Computed values

- LiCl2 (#2): r²SCAN with spin–orbit coupling energy separation of the spin-split valence bands 0.00 meV, valence-band spin-splitting strength αv 0.00 eV Å, spin splitting of the conduction band 0.00 meV, conduction band spin splitting parameter αc 0.00 eV Å
- Li2TlAsS4 (#121): r²SCAN with spin–orbit coupling energy separation of the spin-split valence bands 17 meV, spin splitting of the conduction band 0.00 meV